Compound; Space group; Case; Functional; Remark; Result
Pd2Y3Zn(10-10); P-3m1; 4.3 Å film; HISS; -; work function Φ 3.0 eV
C3Ti3V; Cmcm; -; r²SCAN; -; "unit cell dimension a 8.277 angstrom; cell parameter along the b axis 8.652 angstrom; unit-cell edge length c 4.354 angstrom; theoretical density 4.912 g/cm3; ⟨dNN⟩ 2.022 angstrom; shortest interatomic contact 1.953 angstrom"
Pt4Cu3AgBi8; P-3m1; -; r²SCAN; -; heat of formation -0.1 eV atom⁻¹
GaI2(1 0 0); C2; 20.6 Å film; PET-OMat-S (machine-learned potential); -; specific surface energy 0.0 J m⁻²
BaHf2PbS8Sr2; Amm2; -; r2SCAN+SOC; doubtful; conduction-band effective mass 0.27 m0
double perovskite CoFeLa2O6; R-3; -; PBEsol; -; magnetic moment 0.5 μ_B/atom
La2Ag2O5; C2/m; -; AM05; -; electronic density of states near the Fermi level (within about 0.2 eV) 0.315 states/eV per atom
C14 TiZn2; -; -; PBEsol+DMFT; -; "largest paramagnetic-state d-shell local moment at long times 0.742 Bohr magnetons; largest instantaneous d-shell magnetic moment 1.855 Bohr magnetons; QP mass enhancement 1.640"
CaIrNiP2; I-4m2; -; vdW-DF3-opt2; -; electronic density of states near the Fermi level (within about 0.4 eV) 0.608 states/eV per atom
BaPd4SnP2; P4/mmm; -; r²SCAN; -; "unit cell dimension a 4.080 angstrom; unit-cell edge length c 9.841 angstrom"
InFeB2O6; R-3; Hg substituting for In, 1 in 7; HSEsol; not the ground state; "computed largest gap near EF 2.425 eV; net spin magnetic moment per cell 34 Bohr magnetons; maximum site-projected spin moment 4.277 Bohr magnetons"
Ir2La5O12; C2/m; Mn on the Ir site, 1 in 4; PBEsol; doubtful: the cells may be in different spin or electronic states, so their differences needn't come from the stated change; energy of substitution -2.9 eV
Sb6Sc5Zr; C2/m; -; HSE06; -; electronic density of states near the Fermi level (within about 0.4 eV) 0.229 states/eV per atom
tetragonal O3W; P4/ncc; Li on the W site, 1 in 8; r2SCAN+rVV10; doubtful: the moment doesn't fit the electron count, so bands are partly filled on this k-mesh; "net spin magnetic moment per cell 2.481 Bohr magnetons; maximum site-projected spin moment 0.628 Bohr magnetons"
Ir4Mg3Zr; Im-3m; neutral Zr vacancy defect, 32-atom cell; r²SCAN; doubtful: the average over energy may be far from the value at the Fermi level itself, and can even change the other way; electronic density of states near the Fermi level (within about 0.4 eV) 0.536 states/eV per atom
Al2Ru3Ti; Cmmm; -; r2SCAN+rVV10; -; heat of formation -0.8 eV atom⁻¹
AlCu2GaSc4; R-3m; Pb on the Al site, 1 in 4; r²SCAN; -; "unit cell dimension a 4.707 angstrom; unit-cell edge length c 23.04 angstrom; average nearest-neighbor distance at the 14-coordinate dopant site 3.152 angstrom; change in average atomic volume 1.317 %"
Ge6TaV2(0 0 1); C222; 13.2 Å film; HSE06; -; computed energy gap 0.0 eV
CoO4S; Pnma; P on the O site (3-fold site), 1 in 32; r2SCAN+rVV10; not the ground state; "net spin magnetic moment per cell 21 Bohr magnetons; maximum site-projected spin moment 2.646 Bohr magnetons"
Li3NbO4; I-43m; Sr on the Nb site, 1 in 4; HSE06; -; energy of substitution 9.8 eV
ScCuIn; P-62m; (10-10) surface, 12.7 Å film; HSE06; -; electronic density of states near the Fermi level (within about 0.2 eV) 0.406 states/eV per atom
Cu2LaO2Te2Y; P4mm; Br on the Te site (site 1 of 2), 1 in 8; r2SCAN+D3(BJ); -; energy of substitution 0.2 eV
CCuNb2 MAX phase; -; neutral Nb vacancy defect, 32-atom cell, from the pure elements; HSE06; doubtful: it includes the strain energy of another functional's geometry; defect formation enthalpy ΔHf 3.8 eV
Ge3Si; Pmc21; neutral Ge vacancy (site 2 of 3), 32-atom cell; r²SCAN; doubtful: the result may have an error that comes from the set-up or the analysis; average displacement of first-nearest-neighbor atoms away from the defect site -0.599 angstrom